Calculated properties

compound & symmetry & case & functional & remark & elastic constant C33 [GPa] & elastic constant C44 [GPa] & Poisson's ratio (Hill average) & longitudinal speed of sound in a polycrystal [km/s] & transverse speed of sound in a polycrystal [km/s] & elastic Debye temperature [K] \\
\hline
Lu4Pd5In & P4/mmm & lattice parameters set to Sc4Pd5In values & PBEsol & - & 237.9 & 66.16 & 0.350 & 4.397 & 2.110 & 272.6 \\
W3Se4 & P63/m & - & GFN1-xTB (tight binding) & doubtful: it relaxed to a cell whose proportions differ from the given one's by over 8% & 196.1 & 44.84 & 0.250 & 3.505 & 2.024 & 240.7 \\